r2SCAN + a Boltzmann size-effect model gives Nb5B6 in Cmmm, #65 ((101) top surface, current along [10-1], single crystal, fully diffuse surfaces, setting with a < b) (remark: not checked against measurements; its bulk resistivity comes from a calculation that missed its lab check) a ρ(295 K) of a square wire, w = h = 5 nm of 33.9 micro-ohm cm, a ρ(295 K) of a square wire, w = h = 10 nm of 23.1 micro-ohm cm and a ρ(295 K) of a square wire, w = h = 20 nm of 17.5 micro-ohm cm.
r2SCAN + a Boltzmann size-effect model gives alpha-molybdenum monoboride ((100) single crystal, transport along [010], fully diffuse surface scattering (p = 0)) (remark: not checked against measurements; its bulk resistivity comes from a calculation that missed its lab check) a ρ(295 K) of a square wire, w = h = 5 nm of 30.1 micro-ohm cm, a ρ(295 K) of a square wire, w = h = 10 nm of 20.9 micro-ohm cm and a ρ(295 K) of a square wire, w = h = 20 nm of 16.2 micro-ohm cm.